triclinic ordered KInAs0.25P0.75 in P1, no. 1 / r2SCAN meta-GGA / energy of mixing ΔE_mix (reference states: KInP and KInAs, both in space group C2/m) 1.188 meV/atom